formula, space group, system, method, remark, result, experiment
Ba₃Rh₇B₂, C2/m, "neutral vacancy on the barium sublattice (20-fold site), supercell size: 36 atoms", r²SCAN+D3(BJ)+SOC, -, average DOS within approximately ±0.4 eV of the Fermi level 0.854 states/eV per atom, -
Fr₂AsOF₅(100) slab, I4mm, 12.7 Å slab, HSE06, -, γ_surf 0.1 J m⁻², -
Nb2Ti3C5, C2/m, "(110) surface, 8.7 Å film", LDA, doubtful: it includes the strain energy of another functional's geometry, γ_surf 4.1 J m⁻², -
In4GaTe3Se2, R3m, "(010) surface, 4.2 Å film", r²SCAN, -, calculated band-gap energy 0.0 eV, -
Au₇Ag₂In₂, C2/m, -, HISS, -, calculated band-gap energy 0.0 eV, -
La₈SbP₃Te₄, R3̄m, -, r²SCAN+SOC, -, average DOS within approximately ±0.4 eV of the Fermi level 0.418 states/eV per atom, -
FeAl₆, Cmcm, "gallium on the aluminum site (site 2 of 3), 1-in-24 replacement", PBEsol, -, average DOS within approximately ±0.4 eV of the Fermi level 0.344 states/eV per atom, -
ordered Ti₆ZnAl₀.₅Ga₀.₅, Fm3̄, -, AM05, -, average DOS within approximately ±0.4 eV of the Fermi level 1.206 states/eV per atom, -
FrZnBi, P6̄m2, -, PET-MAD-S 1.6 (machine-learned potential), -, K0 22 GPa, -
TiPd₄Au₃, C2/m, -, OFR2, -, average DOS within approximately ±0.4 eV of the Fermi level 0.520 states/eV per atom, -
HfPd₂P₂(112̄0) slab, P3̄m1, 7.8 Å slab, LDA, -, average DOS within approximately ±0.2 eV of the Fermi level 0.556 states/eV per atom, -
Y₂PdAu₃Ga₄, P4̄m2, "neutral vacancy on the gold sublattice (4-fold site), 30-atom cell, chemical potentials of the pure elements", optPBE-vdW, doubtful: it includes the strain energy of another functional's geometry, defect formation energy 0.1 eV, -
Ti₂Fe(001) slab, I4/mmm, 9.4 Å slab, EAM (force field), -, γ_surf 1.7 J m⁻², -
Hf₆MnSn₂, P6̄2m, "bismuth on the tin site, 1-in-6 replacement", TM, -, average DOS within approximately ±0.4 eV of the Fermi level 0.884 states/eV per atom, -
TaWMo₂Se₈, P6̄m2, "hafnium on the molybdenum site, 1-in-6 replacement", LAK, -, average DOS within approximately ±0.4 eV of the Fermi level 0.318 states/eV per atom, -
Pt2B, P63/mmc, "Be substituting for Pt, 1 in 16", SOGGA, -, average DOS within approximately ±0.4 eV of the Fermi level 0.440 states/eV per atom, -
SrMg₂CrN₄, Pmn2₁, "oxygen on the nitrogen site (site 1 of 3), 1-in-16 replacement", PBEsol, -, substitutional energy -2.5 eV, -
CdSnGe₂O₆(001) slab, C2/c, 10.5 Å slab, LDA, -, conduction band minimum below the vacuum level 4.4 eV, -
Sr₃Ga₃Si₂SbO₁₄, P321, -, PBEsol, -, K0 106 GPa, -
AgCuF6, R-3, "(11-20) surface, 5.2 Å film", PBEsol+U, doubtful: it includes the strain energy of another functional's geometry, γ_surf 0.3 J m⁻², -
ordered Hf₀.₅Zr₀.₅STe, -, freestanding sheet, HSE06, -, valence band maximum below the vacuum level 5.0 eV, -
Ga2Al6N7P, P3m1, -, LAK, -, average DOS within approximately ±0.4 eV of the Fermi level 0.050 states/eV per atom, -
ordered Cd₀.₇₅Zn₀.₂₅Se₀.₂₅Te₀.₇₅, Pm, "neutral antisite selenium on the tellurium sublattice (next to 3 Cd and 1 Zn), supercell size: 32 atoms", HSEsol, -, calculated widest band gap in the vicinity of the Fermi level 1.424 eV; calculated gap between the highest occupied and lowest unoccupied levels 1.424 eV, -
InSb3STe5, Cm, -, r²SCAN+D3(BJ), -, V/N 31 A^3/atom, -
La2TaNbO8, C2, "neutral Ar interstitial, 24-atom cell, from the pure elements", MS0, doubtful: it includes the strain energy of another functional's geometry, defect formation energy 4.8 eV, -
TiCu6Al6, C2/m, "neutral Ti-on-Cu antisite (site 2 of 2), 26-atom cell, from the pure elements", PET-OMat-S (machine-learned potential), -, defect formation energy 1.0 eV, -
MgPdGa, I4mm, -, r²SCAN, -, a-axis length 3.268 angstrom; unit-cell edge length c 8.899 angstrom; density 7.002 g cm⁻³; mean nearest-neighbour (NN) spacing 2.686 angstrom; minimum distance between any two atoms 2.641 angstrom, -
AgTl₂VCl₆, -, "(101̄0)-oriented slab, film thickness ~12 Å, plane indexed on the ordered lattice", HSE06, doubtful, calculated band-gap energy 2.5 eV, -
NaCaP, F-43m, "(110) surface, 4.7 Å film", optB88-vdW, -, valence band maximum below the vacuum level 3.8 eV, -
Sc₃Au₂Ga₄(001) slab, C2/m, 14.6 Å slab, SG4, -, work function Φ 4.0 eV, -
TaSn₂Se₆, -, "neutral antisite selenium on the tin sublattice in a sheet, 27-atom cell, chemical potentials of the pure elements", PBEsol, -, defect formation energy 1.5 eV, -
CrB-type nickel monoboride, -, -, PBEsol+DMFT, -, calculated band-gap energy 0.0 eV, "band gap 0 eV (metallic, no gap)"